First-principles data

formula & symmetry & theory & magnetization M [Bohr magnetons per atom] \\
\hline
Hf$_7$O$_{10}$F$_8$ & P2$_1$/m & HSE06 hybrid DFT & 0.00 \\
ScTiIr$_5$P$_2$ & P4/mmm & r2SCAN meta-GGA & 0.00 \\
Na$_2$SrHgSb$_2$ & Pmc2$_1$ & r2SCAN meta-GGA & 0.00 \\
Zr$_2$Tc$_3$Mn & R$\bar{3}$m & r2SCAN meta-GGA & 0.56 \\
LiFe$_2$Si & Pmmn & r2SCAN meta-GGA & 0.00 \\
NaHf$_3$HF$_{12}$ & C2/c & r2SCAN meta-GGA & 0.00 \\
MgTi4C2S & P-6m2 & r2SCAN meta-GGA & 0.00 \\
ordered Rb$_{0.25}$Na$_{0.75}$MgF$_3$ & Im$\bar{3}$ & r2SCAN meta-GGA & 0.00 \\
In(NO$_3$)$_2$F & C2/m & r2SCAN+rVV10 & 0.00 \\
B4N3F3 & P-62m & r2SCAN+rVV10 & 0.00 \\
TlNbF$_6$ & R$\bar{3}$ & r2SCAN+rVV10 & 0.00 \\
LiMgGa$_4$ & P$\bar{6}$m2 & r2SCAN meta-GGA & 0.00 \\
Cs$_3$Ag$_3$As$_2$ & R$\bar{3}$m & r2SCAN+rVV10 & 0.00 \\
MgRh$_2$ & Fd$\bar{3}$m & r2SCAN meta-GGA & 0.00 \\
dolomite-type SrSn(BO$_3$)$_2$ & - & r2SCAN meta-GGA & 0.00 \\
CsMg$_4$Ga$_2$Ge$_2$ & P4/mmm & r2SCAN meta-GGA & 0.00 \\